According to DFT-PBEsol, ordered Si₀.₅Ge₀.₅O₂ [I-4, #82] has an average electron effective mass of 0.55 m_0. According to SG4, HfAuAg4 [F-43m] has a volume per atom of 17.5 Å^3/atom. According to PET-MAD-S 1.6 (machine-learned potential), Sc₂Au₄Cd₃ [P-3m1, #164] has a C44 of 15.97 GPa, a ν_VRH of 0.410, a polycrystalline longitudinal sound velocity of 3.015 km s⁻¹, a polycrystalline shear wave velocity of 1.178 km s⁻¹ and a Debye temperature derived from elastic moduli of 148.1 K. According to DFT-r2SCAN, ordered Sn₀.₅Si₀.₅O₂ [R3m, #160] (remark: doubtful: two programs disagree under PBEsol) has a configurational energy (F-43m ordering taken as zero) of -9.110 meV atom⁻¹. According to LDA+U, SrSiVBiO₈ [P3, #143] has a theoretical Eg^dir of 1.337 eV. According to MACE-MPA-0 (machine-learned potential), Ta5Al [Cmmm] has a bulk modulus K of 186 GPa. According to r2SCAN+D3(BJ), VW₃S₃Se₅ [P3m1, #156] has a net magnetic moment μ of 0.08 μB/atom. At the DFT-r2SCAN level, ScHfBi [P4/nmm, #129] shows a bulk modulus K of 82 GPa. According to DFT-r2SCAN, Ga₄Al₂P₃As₃ [Pm, #6] has a smallest first-neighbour distance of arsenic of 2.419 angstrom and a longest As bond length in the first coordination shell of 2.455 angstrom. At the DFT-r2SCAN level, Rh₂Pt₃Cu₂ [R3m, #160] (at a pressure of 4 GPa) shows a volume change of -1.606 %. At the DFT-HSE06 level, IrCo₆Ag₅ [Cmmm, #65] shows a theoretical bandgap energy of 0.00 eV. According to DFT-PBEsol, Pb₃Nb₂TiO₉ [P-3m1, #164] has a softest optical mode frequency at q = 0 (negative if unstable) of -27.52 cm-1. According to DFT-HSE06, ZrCdAl₂ [P4/mmm, #123] (in the ZrGaAl₂ lattice) has a DOS within ~0.2 eV of EF of 0.205 states/eV per atom, an average electron speed at the Fermi level of 9.681 10⁵ m/s, a modulus of rigidity (Hill average) of 89.73 GPa, a VRH Young's modulus of 222.2 GPa, a C11 of 257.3 GPa and a C12 of 111.8 GPa. According to SCAN+rVV10, V₃CrAl₂C₂ [P3m1, #156] (remark: doubtful: it includes the strain energy of another functional's geometry) has an enthalpy of formation of -0.46 eV/atom. According to DFT-PBEsol, La4Si2O [I4/mmm] has a theoretical bandgap energy of 0.00 eV. At the DFT-PBEsol level, BaMoPO₆ [P312, #149] shows a volume per atom of 13.5 Å^3/atom.